DFT results

Task: estimate the DFT-HSE06 result for Sr2CaPd3Sb4 (C222).
Answer: density of states within about 0.4 eV of the Fermi level 0.362 states/eV per atom